First-principles data

Formula  Symmetry  Functional  Width of hyperbolic range [eV]  Mean interband ε2 from 800 to 2500 nm
V5W2Mo5  No. 12  r²SCAN  0.00  49
Au5In6  No. 12  r²SCAN  0.00  69
GaAlSn  No. 11  r²SCAN  0.00  76
Ta8Pt  Fmmm  r²SCAN  0.00  60
BaCa2Pt7B2  R-3m  r²SCAN  0.00  44
Mg3NiRh2Zn3  No. 189  r²SCAN  0.00  40
BaMgZnGa  No. 160  r²SCAN  0.00  31
DyHg2  P6/mmm  r²SCAN  0.00  21
Ba2MgZn2  No. 15  r²SCAN  0.00  40
Ta2CoRh  P4/mmm  r²SCAN  0.00  39
Ti4Nb3Mo4  C2/m  r²SCAN  0.00  65
La2Ag3GaAl4  P-4m2  r²SCAN  0.00  26